BaSiH$_{2}$ [Pnma, orthorhombic], (110) surface; r²SCAN+rVV10; surface energy γ 0.7 J/m^2
Sr$_{2}$ZnBeO$_{4}$ [I-4, tetragonal]; r2SCAN meta-GGA; density 5.13 g/cm³; cohesive energy per atom 5.02 eV/atom